Calculated properties

We ran PBE0-D3(BJ)/SMD//B3LYP-D4 on aqueous-phase scission of the silicon–oxygen bond in SiF3-OSiF3 (a molecular model for SiO2) by the OH⁻ ion (explicit solvation by 3 further H2O, 1 mol dm⁻³ etchant, by an associative mechanism) (remark: this method missed its lab check; the change with temperature is unreliable) and found that its log10 of the Eyring rate constant per bond (s⁻¹) at 80 °C and 1 M etchant is 5.7.
We ran ωB97X-D3(BJ) on the transition state of the gas-phase protolysis SnCl2 + HBr → SnBrCl + HCl (singlet path) and found that its incipient H–Cl bond distance is 1.65 Å and its Mayer bond order of the forming H-Cl bond is 0.37.
We ran r2SCAN on r2SCAN+rVV10 geometries on an N atom (bonded to 3 H, and to Hf of the surface; donating an H bond to O) of intact adsorbed NH3 on hydroxylated m-HfO2(001) slab with 7.6 bridge-bonded OH per nm² of surface (adsorbate coverage of 0.95 per nm²) and found that its ground-state QTAIM charge of N is -1.30 e, its atoms-in-molecules (AIM) charge on N with the core vacancy present and its charge counted is -1.58 e and its ΔN_Bader of the adsorbate (core-hole state minus ground state, overestimates charge transfer) is 0.18.
We ran HSE06 on r2SCAN geometries on an In atom (bonded to 6 O; 3.25 Å from the defect) at interstitial H (charge -1; as a hydroxyl; nearest metals In at 2.4 Å, In at 2.5 Å, In at 2.7 Å, In at 2.9 Å and Ga at 3.2 Å) in amorphous 10:1:1 indium-gallium-zinc oxide (remark: such values missed their lab check, which had only other elements; a learned potential made the glass; it may ionize in a larger cell; metals trap two of the electrons, and in HSE06 such forms are almost never as stable as charge +1; includes a lasting rearrangement of the glass) and found that its C_Q (e²qQ/h) of ¹¹⁵In is 193 MHz.